Q: What does TASK on r²SCAN geometries give for Si3Ge (space group P-4m2) in which Tl replaces 3.12% of the Ge atoms (3.8×10²⁰ cm⁻³) (ordered-alloy model without spin-orbit coupling, periodic arrangement of neutral dopant atoms, undoped bulk r2SCAN cell dimensions) (remark: not checked against measurements)?
A: The energy of the conduction valley at 0.33 of the way from Γ to Z relative to the band edge in the undoped host is 0.254 eV and the change upon doping in the energy offset from the CBM of the conduction valley at fractional position 0.33 on the path from Γ to Z is 0.010 eV.